First-principles data

TiPtSSe3 (P3m1) by LDA => enthalpy of formation -0.82 eV atom⁻¹
disilicon dinitride oxide (Si2N2O) (Cmc21), +3% (001) biaxial strain by PBEsol => strain energy per atom 23.43 meV/atom, mean in-plane stress (negative in compression) 10.66 GPa